DFT results

Crystal; Case; Method; Remark; Core-level C 1s binding-energy shift (relative to C bonded to H, O and 2 C in gaseous VO(OiPr)3) [eV]
α-cristobalite SiO2(101) surface with 4.9 single silanol groups per nm²; "C atom (in C6H16O4V; bonded to H, O and 2 C; one of 2 alike) of the adsorbed product of the step O-VO(OiPr)2* + H2O → O-V(OH)2(OiPr)2* (earlier: VO(OiPr)3 binds at O-H and loses OiPr as iPrOH), coverage 0.61 per nm²"; PBEsol ΔSCF on r2SCAN+rVV10 geometries; "not checked against measurements; the product may have lower forms"; 0.02